Calculated properties

Within LAK on r2SCAN geometries, an O atom (bonded to 3 In and 1 Zn at 2.04 to 2.22 Å) in amorphous 3:2:1 indium-gallium-zinc oxide (defect-free, quenched sample 7) (remark: such values missed their lab check; a learned potential made the glass) is found to have a ¹⁷O quadrupolar coupling constant C_Q of 3.30 MHz.